Al2O3 layer on the (0001) surface of Al0.25Ga0.75N, O vacancy (charge 0; 1.7 Å into the amorphous Al2O3 from the interface at the N face (000-1) of Al0.25Ga0.75N; nearest its centre are H at 0.4 Å, Al at 1.9 Å and Al at 2.0 Å) in a stack by PBEsol on HSE06 geometries (remark: atoms' shifts narrowly missed their lab check; one small model of the interface; the glass has partly ordered; atoms move off their sites; a bond of the stack has broken) => defect-induced O 1s core-level binding-energy shift without final-state effects, for an individual atom 3.3 Å from the defect centre 0.20 eV, defect-induced Al 2p core-level binding-energy shift without final-state effects, for an individual atom 3.5 Å from the defect centre 0.33 eV, defect-induced N 1s core-level binding-energy shift without final-state effects, for an individual atom 3.5 Å from the defect centre -1.53 eV
orthorhombic Hf0.5Zr0.5O2(100) on amorphous SiO2, O vacancy (charge 0; 5.7 Å into the amorphous SiO2 from the interface; nearest its centre are Si at 1.4 Å, Si at 1.4 Å and O at 2.3 Å) in a stack by PBEsol on HSE06 geometries (remark: atoms' shifts narrowly missed their lab check; one small model of the interface; the alloy is an ordered stand-in) => defect-induced ΔEB(O 1s) (initial state, one atom 2.7 Å from the defect center, higher of 2 distinct values there) 0.16 eV, defect-induced Si 2p core-level binding-energy shift without final-state effects, for an individual atom 3.2 Å from the defect centre -0.12 eV, defect-induced Si 2p core-level binding-energy shift without final-state effects, for an individual atom 3.3 Å from the defect centre 0.02 eV, defect-induced O 1s core-level binding-energy shift without final-state effects, for an individual atom 3.5 Å from the defect centre 0.08 eV, defect-induced Si 2p XPS binding energy shift in the initial-state approximation for the one atom of the lower-valued of 2 types located 3.6 Å from the center of the defect 0.00 eV, defect-induced ΔEB(Si 2p) (initial state, one atom 3.6 Å from the defect center, higher of 2 distinct values there) 0.12 eV
amorphous-Al2O3/β-Ga2O3(-201) stack, interstitial H (charge +1; 4.5 Å into the amorphous Al2O3 from the interface; nearest its centre are H at 0.0 Å, O at 1.0 Å and O at 1.8 Å) in a stack by PBEsol on HSE06 geometries (remark: atoms' shifts narrowly missed their lab check; one small model of the interface; the glass has partly ordered; includes a wider rearrangement of the stack) => defect-induced O 1s core-level binding-energy shift without final-state effects, for an individual atom 2.6 Å from the defect centre 0.24 eV, defect-induced O 1s core-level binding-energy shift without final-state effects, for an individual atom 2.9 Å from the defect centre 0.29 eV, defect-induced O 1s XPS binding energy shift in the initial-state approximation for the one atom of the lower-valued of 2 types located 3.0 Å from the center of the defect 0.15 eV, defect-induced ΔEB(O 1s) (initial state, one atom 3.0 Å from the defect center, higher of 2 distinct values there) 0.31 eV, defect-induced O 1s core-level binding-energy shift without final-state effects, for an individual atom 3.2 Å from the defect centre 0.36 eV, defect-induced Al 2p core-level binding-energy shift without final-state effects, for an individual atom 3.2 Å from the defect centre 0.29 eV
a-SiO2/a-InGaZnO4 stack (model 2), O vacancy (charge 0; 5.7 Å into the amorphous SiO2 from the interface; nearest its centre are Si at 1.2 Å, Si at 1.4 Å and O at 2.2 Å) in a stack by PBEsol on HSE06 geometries (remark: atoms' shifts narrowly missed their lab check; one small model of the interface) => defect-induced O 1s core-level binding-energy shift without final-state effects, for an individual atom 3.7 Å from the defect centre -0.08 eV, defect-induced Si 2p core-level binding-energy shift without final-state effects, for an individual atom 3.7 Å from the defect centre -0.07 eV, defect-induced O 1s core-level binding-energy shift without final-state effects, for an individual atom 3.9 Å from the defect centre 0.02 eV, defect-induced Si 2p core-level binding-energy shift without final-state effects, for an individual atom 3.9 Å from the defect centre -0.02 eV
monoclinic HfO2(001) sandwiched between Ti3AlC(001) electrodes, interstitial O (1.9 Å into the monoclinic HfO2(001) from the electrode's outer plane; nearest its centre are O at 0.0 Å, Al at 1.9 Å and Hf at 2.0 Å) in a stack by PBEsol on r²SCAN geometries (remark: atoms' shifts narrowly missed their lab check; one small model of the interface; the stack's own moments are left out) => defect-induced O 1s core-level binding-energy shift without final-state effects, for an individual atom 3.1 Å from the defect centre -0.01 eV, defect-induced Ti 2p core-level binding-energy shift without final-state effects, for an individual atom 3.2 Å from the defect centre -0.16 eV, defect-induced O 1s XPS binding energy shift in the initial-state approximation for the one atom of the lower-valued of 2 types located 3.4 Å from the center of the defect -0.08 eV, mean initial-state O 1s core-level shift (CLS) in binding energy due to the defect for 2 atoms at 3.4 Å from its centre (higher in value of 2 inequivalent sets there) 0.02 eV, defect-induced Ti 2p core-level binding-energy shift without final-state effects, for an individual atom 3.5 Å from the defect centre 0.06 eV, defect-induced initial-state Hf 4f binding-energy shift averaged over 2 atoms 3.7 Å from the defect center 0.01 eV
amorphous Al2O3 film on bixbyite-phase In2O3(001), Hf on In's site with added H (charge +2; 3.6 Å into the bixbyite In2O3 from the interface; nearest its centre are H at 1.5 Å, Hf at 1.5 Å and O at 1.8 Å) in a stack by PBEsol on HSE06 geometries (remark: atoms' shifts narrowly missed their lab check; one small model of the interface) => defect-induced O 1s core-level binding-energy shift without final-state effects, for an individual atom 1.8 Å from the defect centre 0.72 eV, defect-induced O 1s core-level binding-energy shift without final-state effects, for an individual atom 1.9 Å from the defect centre 0.71 eV, defect-induced O 1s core-level binding-energy shift without final-state effects, for an individual atom 2.0 Å from the defect centre 0.74 eV, defect-induced O 1s core-level binding-energy shift without final-state effects, for an individual atom 2.1 Å from the defect centre 1.53 eV, defect-induced O 1s core-level binding-energy shift without final-state effects, for an individual atom 2.2 Å from the defect centre 0.68 eV, defect-induced O 1s core-level binding-energy shift without final-state effects, for an individual atom 2.6 Å from the defect centre 0.73 eV
SiO2 on Si(110), Si dangling bond (backed by two O and one Si) with added SH (charge 0; 2.1 Å into the amorphous SiO2 from the interface; nearest its centre are S at 0.8 Å, H at 1.2 Å and Si at 1.5 Å) in a stack by PBEsol on HSE06 geometries (remark: atoms' shifts narrowly missed their lab check; one small model of the interface) => change in O 1s binding energy on introducing the defect (initial-state model, single-atom value, 2nd highest among 3 kinds of site 3.5 Å from the defect centre) 0.16 eV, defect-induced initial-state O 1s binding-energy shift for one atom 3.5 Å from the defect center (highest value among 3 site types at that distance) 0.27 eV, defect-induced Si 2p core-level binding-energy shift without final-state effects, for an individual atom 3.5 Å from the defect centre 0.07 eV, defect-induced O 1s core-level binding-energy shift without final-state effects, for an individual atom 3.6 Å from the defect centre -0.05 eV, defect-induced Si 2p core-level binding-energy shift without final-state effects, for an individual atom 3.8 Å from the defect centre 0.04 eV, defect-induced Si 2p core-level binding-energy shift without final-state effects, for an individual atom 3.9 Å from the defect centre 0.07 eV
amorphous InGa3Zn2O8 with an amorphous Al2O3 overlayer, interstitial O (charge 0; 0.9 Å into the amorphous InGa3Zn2O8 from the interface; nearest its centre are O at 0.0 Å, O at 1.5 Å and Al at 1.9 Å) in a stack by PBEsol on HSE06 geometries (remark: atoms' shifts narrowly missed their lab check; one small model of the interface) => defect-induced O 1s XPS binding energy shift in the initial-state approximation for the one atom of the lower-valued of 2 types located 3.1 Å from the center of the defect -0.12 eV, defect-induced ΔEB(O 1s) (initial state, one atom 3.1 Å from the defect center, higher of 2 distinct values there) 0.15 eV, defect-induced O 1s core-level binding-energy shift without final-state effects, for an individual atom 3.4 Å from the defect centre -0.20 eV
4H-SiC with SiO2 films on its polar faces, Si dangling bond (backed by three O) with As in place of the Si (charge 0; 4.7 Å into the amorphous SiO2 from the interface at the Si face (0001) of 4H-SiC; nearest its centre are As at 0.0 Å, O at 1.7 Å and O at 1.8 Å) in a stack by PBEsol on HSE06 geometries (remark: atoms' shifts narrowly missed their lab check; one small model of the interface) => defect-induced O 1s core-level binding-energy shift without final-state effects, for an individual atom 1.7 Å from the defect centre 0.18 eV, defect-induced O 1s XPS binding energy shift in the initial-state approximation for the one atom of the lower-valued of 2 types located 1.8 Å from the center of the defect -0.02 eV, defect-induced ΔEB(O 1s) (initial state, one atom 1.8 Å from the defect center, higher of 2 distinct values there) 0.10 eV, defect-induced O 1s core-level binding-energy shift without final-state effects, for an individual atom 2.7 Å from the defect centre 0.09 eV, defect-induced Si 2p core-level binding-energy shift without final-state effects, for an individual atom 2.9 Å from the defect centre -0.05 eV, defect-induced Si 2p core-level binding-energy shift without final-state effects, for an individual atom 3.0 Å from the defect centre -0.04 eV
HfO2/SiO2 gate stack on Si(001), O vacancy (charge +2; 0.1 Å into the amorphous HfO2 from the SiO2/HfO2 interface nearest the channel's upper face; nearest its centre are O at 0.7 Å, Hf at 2.2 Å and Hf at 2.3 Å) in a stack by PBEsol on HSE06 geometries (remark: atoms' shifts narrowly missed their lab check; one small model of the interface; includes a wider rearrangement of the stack; atoms move off their sites) => defect-induced O 1s core-level binding-energy shift without final-state effects, for an individual atom 2.7 Å from the defect centre 0.25 eV, defect-induced O 1s core-level binding-energy shift without final-state effects, for an individual atom 2.8 Å from the defect centre 0.69 eV, defect-induced O 1s core-level binding-energy shift without final-state effects, for an individual atom 2.9 Å from the defect centre 0.53 eV, defect-induced initial-state O 1s binding-energy shift for one atom 3.0 Å from the defect center (3rd highest value among 3 site types at that distance) 0.28 eV, initial-state O 1s CLS due to the defect, average of 2 atoms at r = 3.0 Å from the defect center, the 2nd highest of 3 sets at that distance 0.42 eV, defect-induced initial-state O 1s binding-energy shift for one atom 3.0 Å from the defect center (highest value among 3 site types at that distance) 0.61 eV
amorphous In3GaZn2O8 with an amorphous HfO2 overlayer, O vacancy with added F (charge +1; 2.8 Å into the amorphous In3GaZn2O8 from the interface; nearest its centre are F at 0.0 Å, In at 2.1 Å and Ga at 2.2 Å) in a stack by PBEsol on HSE06 geometries (remark: atoms' shifts narrowly missed their lab check; one small model of the interface) => defect-induced O 1s core-level binding-energy shift without final-state effects, for an individual atom 2.7 Å from the defect centre 0.45 eV, defect-induced O 1s core-level binding-energy shift without final-state effects, for an individual atom 2.8 Å from the defect centre 0.24 eV, defect-induced O 1s core-level binding energy shift (initial-state approximation, mean of 2 atoms at 2.9 Å from the defect centre, lower-valued of 2 groups there) 0.24 eV, defect-induced ΔEB(O 1s) (initial state, one atom 2.9 Å from the defect center, higher of 2 distinct values there) 0.30 eV, defect-induced initial-state O 1s binding-energy shift averaged over 2 atoms 3.1 Å from the defect center 0.25 eV, defect-induced O 1s core-level binding-energy shift without final-state effects, for an individual atom 3.4 Å from the defect centre 0.34 eV
SiO2/GaN stack with interfaces on the polar GaN faces, Ga dangling bond (backed by three N) with Si in place of the Ga (charge +1; spin moment 1 μB; 0.8 Å into the GaN from the interface at the Ga face (0001) of GaN; nearest its centre are Si at 0.0 Å, N at 1.8 Å and N at 1.8 Å) in a stack by PBEsol on HSE06 geometries (remark: atoms' shifts narrowly missed their lab check; one small model of the interface) => defect-induced O 1s core-level binding-energy shift without final-state effects, for an individual atom 3.2 Å from the defect centre 0.68 eV, defect-induced Ga 2p core-level binding-energy shift without final-state effects, for an individual atom 3.3 Å from the defect centre 0.63 eV, defect-induced N 1s core-level binding-energy shift without final-state effects, for an individual atom 3.6 Å from the defect centre 0.48 eV
amorphous Al2O3 on amorphous InGaZnO4, O vacancy with 2 N in place of 2 O beside it (charge +6; 0.1 Å into the amorphous Al2O3 from the interface; nearest its centre are N at 0.4 Å, N at 0.9 Å and Al at 2.3 Å) in a stack by PBEsol on HSE06 geometries (remark: atoms' shifts narrowly missed their lab check; one small model of the interface; includes a wider rearrangement of the stack; an unsure alignment; atoms move off their sites) => defect-induced O 1s core-level binding-energy shift without final-state effects, for an individual atom 3.9 Å from the defect centre 1.14 eV
sandwich of non-crystalline Ta2O5 between TiN(001) slabs (oxygen content raised by 5.2 atoms per nm²), interstitial O (1.8 Å into the amorphous Ta2O5 from the electrode's outer plane; nearest its centre are O at 0.0 Å, Ti at 1.8 Å and Ti at 1.9 Å) in a stack by PBEsol on r²SCAN geometries (remark: atoms' shifts narrowly missed their lab check; one small model of the interface; includes a wider rearrangement of the stack) => defect-induced O 1s core-level binding-energy shift without final-state effects, for an individual atom 3.1 Å from the defect centre -0.08 eV, defect-induced Ta 4f core-level binding-energy shift without final-state effects, for an individual atom 3.3 Å from the defect centre -0.08 eV, defect-induced N 1s core-level binding-energy shift without final-state effects, for an individual atom 3.4 Å from the defect centre -0.15 eV, defect-induced Ta 4f core-level binding-energy shift without final-state effects, for an individual atom 3.4 Å from the defect centre 0.20 eV
amorphous Al2O3 between Mo(110) electrodes with 6.2 more O per nm², interstitial Cl (2.2 Å into the amorphous Al2O3 from the electrode's outer plane; nearest its centre are Cl at 0.0 Å, Al at 2.2 Å and Mo at 2.5 Å) in a stack by PBEsol on r²SCAN geometries (remark: atoms' shifts narrowly missed their lab check; one small model of the interface; the stack has a lower, rebuilt form; includes a wider rearrangement of the stack) => defect-induced O 1s core-level binding-energy shift without final-state effects, for an individual atom 3.1 Å from the defect centre -0.24 eV, defect-induced O 1s core-level binding-energy shift without final-state effects, for an individual atom 3.4 Å from the defect centre -0.29 eV, defect-induced Al 2p core-level binding-energy shift without final-state effects, for an individual atom 3.4 Å from the defect centre -0.14 eV, defect-induced Mo 3d core-level binding-energy shift without final-state effects, for an individual atom 3.5 Å from the defect centre 0.04 eV
Ga-terminated GaAs(001) capped with Al2O3, Ga dangling bond (backed by two As and one O) (charge -1; 0.2 Å into the GaAs from the interface; nearest its centre are Ga at 0.0 Å, O at 2.3 Å and As at 2.6 Å) in a stack by PBEsol on HSE06 geometries (remark: atoms' shifts narrowly missed their lab check; one small model of the interface; includes a wider rearrangement of the stack) => defect-induced O 1s core-level binding-energy shift without final-state effects, for an individual atom 3.8 Å from the defect centre -0.49 eV, defect-induced O 1s core-level binding-energy shift without final-state effects, for an individual atom 3.9 Å from the defect centre -0.25 eV, defect-induced Ga 2p core-level binding-energy shift without final-state effects, for an individual atom 3.9 Å from the defect centre -0.29 eV, defect-induced Al 2p core-level binding-energy shift without final-state effects, for an individual atom 4.0 Å from the defect centre 0.01 eV
Al2O3/cation-terminated In0.5Ga0.5As(001), O vacancy (charge +2; at the interface; nearest its centre are O at 1.5 Å, Ga at 1.9 Å and Al at 1.9 Å) in a stack by PBEsol on HSE06 geometries (remark: atoms' shifts narrowly missed their lab check; one small model of the interface; the alloy is an ordered stand-in) => defect-induced O 1s core-level binding-energy shift without final-state effects, for an individual atom 3.6 Å from the defect centre 0.36 eV, defect-induced In 3d core-level binding-energy shift without final-state effects, for an individual atom 4.0 Å from the defect centre 0.36 eV, defect-induced Al 2p core-level binding-energy shift without final-state effects, for an individual atom 4.0 Å from the defect centre 1.14 eV, defect-induced O 1s XPS binding energy shift in the initial-state approximation for the one atom of the lower-valued of 2 types located 4.1 Å from the center of the defect 0.37 eV, defect-induced ΔEB(O 1s) (initial state, one atom 4.1 Å from the defect center, higher of 2 distinct values there) 0.45 eV
amorphous Al2O3 on amorphous In3GaZn2O8, O vacancy (charge +2; 2.1 Å into the amorphous Al2O3 from the interface; nearest its centre are Al at 2.2 Å, O at 2.4 Å and O at 2.5 Å) in a stack by PBEsol on HSE06 geometries (remark: atoms' shifts narrowly missed their lab check; one small model of the interface; includes a wider rearrangement of the stack; atoms move off their sites) => defect-induced O 1s core-level binding-energy shift without final-state effects, for an individual atom 2.8 Å from the defect centre 0.23 eV, defect-induced Al 2p core-level binding-energy shift without final-state effects, for an individual atom 3.0 Å from the defect centre 0.57 eV, defect-induced O 1s XPS binding energy shift in the initial-state approximation for the one atom of the lower-valued of 2 types located 3.0 Å from the center of the defect -0.18 eV, defect-induced ΔEB(O 1s) (initial state, one atom 3.0 Å from the defect center, higher of 2 distinct values there) -0.09 eV, defect-induced Al 2p core-level binding-energy shift without final-state effects, for an individual atom 3.1 Å from the defect centre 0.33 eV, defect-induced Al 2p core-level binding-energy shift without final-state effects, for an individual atom 3.2 Å from the defect centre 1.09 eV
amorphous SiO2 with an amorphous Al2O3 overlayer, interstitial H (charge +1; 3.3 Å into the amorphous SiO2 from the interface; nearest its centre are H at 0.0 Å, O at 1.0 Å and Si at 2.3 Å) in a stack by PBEsol on HSE06 geometries (remark: atoms' shifts narrowly missed their lab check; one small model of the interface) => defect-induced O 1s core-level binding-energy shift without final-state effects, for an individual atom 3.2 Å from the defect centre 0.72 eV, defect-induced O 1s XPS binding energy shift in the initial-state approximation for the one atom of the lower-valued of 2 types located 3.3 Å from the center of the defect 0.70 eV, defect-induced ΔEB(O 1s) (initial state, one atom 3.3 Å from the defect center, higher of 2 distinct values there) 1.12 eV, defect-induced initial-state O 1s binding-energy shift for one atom 3.4 Å from the defect center (3rd highest value among 3 site types at that distance) 0.68 eV, change in O 1s binding energy on introducing the defect (initial-state model, single-atom value, 2nd highest among 3 kinds of site 3.4 Å from the defect centre) 1.19 eV, defect-induced initial-state O 1s binding-energy shift for one atom 3.4 Å from the defect center (highest value among 3 site types at that distance) 1.29 eV
(001)-oriented monoclinic HfO2 on amorphous SiO2, O vacancy (charge 0; 0.6 Å into the amorphous SiO2 from the interface; nearest its centre are Si at 1.3 Å, Hf at 2.1 Å and O at 2.4 Å) in a stack by PBEsol on HSE06 geometries (remark: atoms' shifts narrowly missed their lab check; one small model of the interface) => change in O 1s binding energy on introducing the defect (initial-state model, single-atom value, 2nd highest among 3 kinds of site 2.7 Å from the defect centre) -0.28 eV, defect-induced initial-state O 1s binding-energy shift for one atom 2.7 Å from the defect center (highest value among 3 site types at that distance) 0.10 eV, defect-induced Si 2p core-level binding-energy shift without final-state effects, for an individual atom 2.8 Å from the defect centre -0.03 eV, defect-induced O 1s core-level binding-energy shift without final-state effects, for an individual atom 2.8 Å from the defect centre -0.01 eV, defect-induced O 1s core-level binding-energy shift without final-state effects, for an individual atom 3.0 Å from the defect centre 0.12 eV, defect-induced initial-state O 1s binding-energy shift averaged over 2 atoms 3.1 Å from the defect center 0.03 eV